Computed values

PBEsol predicts that KAg2YCl6 (R-3) has a static relative permittivity of 8.
r2SCAN gives Zn2SiO4 (I-42d) a static relative permittivity of 9. In the lab, Zn2SiO4 (willemite, R-3) shows a static permittivity of 6.6 (ceramic, millimetre-wave frequency).
PBEsol predicts that SnCdS2 (C2) (remark: doubtful) has a static relative permittivity of 25.
PBEsol+D3(BJ)-ATM gives AlIn3O4 (Amm2) a static relative permittivity of 10.
PBEsol gives KAlS2 (Ama2) a static relative permittivity of 10.
r2SCAN predicts that K3Sc3Te5Se (Cm) has a static relative permittivity of 14.
r2SCAN gives KNbO3 (Amm2) (biaxial ε∥ = -1.2%, (001) plane) a static relative permittivity of 48. In the lab, unstrained KNbO3 (perovskite, Amm2) shows a static permittivity of 700 (298 K).
r²SCAN+D3(BJ)-ATM gives KAsF4 (C2) (biaxial ε∥ = -0.75%, (001) plane) a static relative permittivity of 6.
PBEsol gives CaIn2O4 (Fd-3m) (in the CaY2O4 lattice) a static relative permittivity of 12.
r²SCAN+D3(BJ) gives Mg2RuH6 (Fm-3m) a static relative permittivity of 16.
PBEsol predicts that La6Cu2SiGeSe14 (P3) has a static relative permittivity of 16.
PBEsol gives RbNaSn2Cl6 (R3) (on the lattice of KNaSn2Cl6) a static relative permittivity of 23.
r2SCAN gives Ca3Mg3N4 (C2) (remark: doubtful) a static relative permittivity of 19.
r²SCAN+D3(BJ)-ATM predicts that rhombohedral perovskite BiAlO3 (biaxial ε∥ = +2.4%, (11-20) plane) has a static relative permittivity of 39. In experiments on unstrained BiAlO3 (rhombohedral, R3c), the static permittivity is 94.2 (ceramic, 298 K).
r2SCAN gives Ca2SSe (P4/mmm) a static relative permittivity of 11.
LDA gives RbKLaYO4 (P2/m) a static relative permittivity of 16.